crystal, symmetry, case, method, result
CuY2LiSe4, "P21/c, #14", (011)-oriented surface, DFT-r2SCAN, γ_surf 0.41 J/m2
PdGe11O24, "C2, #5", -, r2SCANh, calculated E_g 3.23 eV